According to PBEsol, Co₂AgSi₄ (space group R3̄m, rhombohedral) has a density of states within about 0.2 eV of the Fermi energy of 0.388 states/eV per atom, a Hill shear modulus of 50.92 GPa, a polycrystalline Young's modulus (Hill) of 136.0 GPa, a second-order elastic constant C11 of 222.1 GPa, a second-order elastic constant C12 of 111.6 GPa and a second-order elastic constant C13 of 65.51 GPa.